Simulation summary

[r2SCAN, on the structure from HSEsol] Cu3TaTe3S [R3m]: ε_∞ (r2SCAN) = 7.89
[Boltzmann equation in r2SCAN, with Cd's mass set to 24.3] Mg2CdO3 [P-3m1], temperature: 300, mass of: Cd, mass: 24.3: relative coherence contribution to the lattice thermal conductivity at 300 K (BTE, r2SCAN, one element's mass changed) = 3.01 %, r2SCAN BTE 4ph share of heat-carrying phonon scattering at T = 300 K with mass substitution on one element = 10.6 %, mean free path above which phonons carry half of the heat at 300 K (Boltzmann transport equation, r²SCAN, altered mass for one element) = 15.0 nm, κ_L along a at 300 K (BTE, r2SCAN, one element's mass modified) = 19.23 W/mK, phonon thermal conductivity along the b axis at T = 300 K from r²SCAN Boltzmann transport calculations with the mass of one atomic species modified = 19.23 W/mK, lattice thermal conductivity along the c axis at 300 K (BTE, r2SCAN, one element's mass modified) = 18.78 W/mK
[r2SCAN meta-GGA] CeRh2Si [Cmcm]: theoretical density = 8.51 g/cm³, decomposition energy (negative if stable) = -26 meV/atom, cohesive energy E_c = 5.94 eV/atom, DOS at E_F = 0.99 per eV per atom
[Boltzmann equation in the hybrid HSE06] alpha-boron [R-3m], temperature: 300: Tr(κ_ph)/3 at 300 K at the HSE06 level = 137.15 W/mK, min. principal κ_L (300 K, BTE, HSE06) = 107.80 W/mK, ratio of κ_L along the most conductive direction to that along the least conductive at 300 K (Boltzmann transport, HSE06) = 1.82, mode-averaged relative phonon linewidth ⟨Γ/ω⟩ (HSE06 + BTE, 300 K) = 0.19 %, relative weight of the Wigner coherence term in κ_lat at 300 K (BTE with the HSE06 hybrid functional) = 0.27 % [experiment: B (phase not stated): thermal conductivity = 27.7 W/(m K) (300 K)]
[strained cells' levels (r2SCAN, without spin-orbit coupling)] As2Se2S [C2/m]: deformation potential Ξ of the conduction band = 4.3 eV
[DFT (PBEsol)] Y2Ni4AlSi3 [P-4m2]: theoretical density = 5.90 g/cm³, decomposition energy (negative if stable) = -12 meV/atom, DOS at E_F = 0.57 per eV per atom
[r2SCAN+rVV10] Cs4Sn2Te7 [C2/c]: volume per atom = 45.6 Å^3/atom
[r2SCAN+rVV10] Mg2GeS4 [Pnma]: volume per atom = 20.3 Å^3/atom